Computed values

## La2NiZnO6 (R-3)
DFT (LDA) results
calculated Eg: 0.98 eV

## 2H-SnS2 (P-3m1), +1% biaxial strain in the (0001) plane
HSE06@PBE results
calculated Eg: 1.90 eV
measured: SnS2 (P-3m1): band gap = 2.2 eV (n-type)